DFT results

SiHF3* → SiHF2* + F* on Pt(111); rev-vdW-DF2 (remark: it probably has a faster way to split; DFT didn't follow the whole path); F-Si bond length in the transition state (breaking bond): 2.19 angstrom; transition-state imaginary-mode wavenumber with immobile slab atoms, sign dropped: 117 1/cm; Q_ads^TS (Bader, net): -0.06 e; ZPVE correction to the forward barrier height: -0.04 eV
elementary step SiHF* → SiH* + F* on the Si-terminated (210) surface of HfSi (cell with b < c < a); rev-vdW-DF2; F-Si bond length in the transition state (breaking bond): 2.27 angstrom; transition-state imaginary-mode wavenumber with immobile slab atoms, sign dropped: 133 1/cm; Q_ads^TS (Bader, net): -0.73 e; ZPVE correction to the forward barrier height: -0.02 eV